Computed values

We ran r2SCAN with HSE06's shift on glassy In₁₉Ge₁₀Te₆₅S₆ (remark: a learned potential made the glass) and found that its n(1550 nm) is 4.186.

We ran DFT-r2SCAN on amorphous Zn80Mg11Ga9 oxide (remark: a learned potential made the glass) and found that its static relative permittivity is 11.5.

When amorphous Al54Si34Y12 oxide is calculated with DFT-r2SCAN (remark: a learned potential made the glass), the E_form is -3.126 eV atom⁻¹.

When glassy La₀.₅₈Hf₀.₄₂O₁.₀₄₁N₀.₄₄₆ is calculated with DFT-r2SCAN (remark: a learned potential made the glass), the static relative permittivity is 25.6.